At the ωB97M-V//ωB97X-D3(BJ) level, gaseous Se(SiH3) (name: (silyl)selenium) shows a Se 4p share of the orbital emptied by vertical ionization of 92 %, a H 1s share of the orbital emptied by vertical ionization of 7 % and a root-mean-square radius of the orbital emptied by vertical ionization of 1.6 Å.